Calculated properties

Compound, Space group, Case, Method, Remark, Substitutional energy [eV]
SrAuAs, "P-6m2, hexagonal", "Cu on the Au site (site 2 of 2), 1 of 12 replaced", DFT (PBEsol), -, 0.44
Zr2Pt3Se10, "P-3m1, trigonal", "Cl on the Se site (site 4 of 5), 1 of 30 replaced", rVV10, -, -0.82
chalcopyrite CuGaSe2, -, "Zr on the Cu site, 1 of 8 replaced", HSE06 hybrid DFT, doubtful: it includes the strain energy of another functional's geometry, 1.64
In3GaN4, P-4m2, "B substituting for Ga, 1 in 8", r2SCAN+rVV10, -, 1.43
Sc3Ru2Co, C2/m, "Mo substituting for Ru, 1 in 8", DFT (PBEsol), -, 2.05
Ge4Si, Cm, "B substituting for Si (site 2 of 2), 1 in 6", r2SCAN+SOC, doubtful: it includes the strain energy of another functional's geometry, 0.88
Cd3Zn3SSe5, "P3m1, trigonal", "Ga on the Cd site (site 3 of 3), 1 of 9 replaced", optB88-vdW, doubtful: it includes the strain energy of another functional's geometry, 0.69
SnPt2S4Se2, "P3m1, trigonal", "Ge on the Sn site, 1 of 4 replaced", rVV10, -, 0.60
Pb4CdTe5, "C2/m, monoclinic", "Sn on the Pb site (site 2 of 2), 1 of 12 replaced", DFT (PBEsol), -, 0.17
Co2AlSi, Fm-3m, "As substituting for Si, 1 in 8", DFT (PBEsol), -, 1.75
chalcopyrite AgGaSe2, -, "I on the Se site, 1 of 16 replaced", r2SCAN meta-GGA, -, 1.51
LaAuS2, "Pbcm, orthorhombic", "P on the S site (5-fold site), 1 of 16 replaced", PBEsol+D3(BJ), doubtful: it includes the strain energy of another functional's geometry, 2.82
LiYbW2O8, "P2/c, monoclinic", "N on the O site (site 1 of 4), 1 of 32 replaced", DFT (PBEsol), doubtful, 4.94
La2Ni3PtGe4, "C222, orthorhombic", "Si on the Ge site (site 1 of 3), 1 of 12 replaced", r2SCAN meta-GGA, -, -0.18
MgZnSSe, Cm, "Cu substituting for Zn (next to 1 S and 3 Se), 1 in 8", DFT-LDA, doubtful: it includes the strain energy of another functional's geometry, 1.82
TiRu3RhAl3, "P4mm, tetragonal", "Mo on the Ti site, 1 of 4 replaced", HSE06 hybrid DFT, doubtful, 2.19
Ti3Mn8Ga, "P3m1, trigonal", "Mg on the Ti site (next to 12 Mn and 4 Ti), 1 of 9 replaced", MACE-MPA-0 (machine-learned potential), -, 1.62
TaMoN, "P4/nmm, tetragonal", "Au on the Mo site, 1 of 8 replaced", r2SCAN meta-GGA, -, 2.33
HfPdSi, Pnma, "Ta substituting for Hf, 1 in 16", r2SCAN+D3(BJ), -, 1.15
stannite-type Cu2ZnSnSe4, -, "vanadium on the Cu site, 1 of 8 replaced", HSE06 hybrid DFT, doubtful: it includes the strain energy of another functional's geometry, 0.32
LaPdGeN, P4/nmm, "C substituting for N, 1 in 8", MACE-MPA-0 (machine-learned potential), -, 1.93
Mo3Cr, "Pm-3n, cubic", "Mn on the Cr site, 1 of 8 replaced", r2SCAN meta-GGA, doubtful, -0.42
ScAgGe, P-6m2, "Ga substituting for Ge, 1 in 12", r2SCAN+SOC, doubtful: it includes the strain energy of another functional's geometry, -0.09
α-Sn, -, "substitutional Cu impurity, 1 of 32 replaced", BEEF-vdW, doubtful, 1.13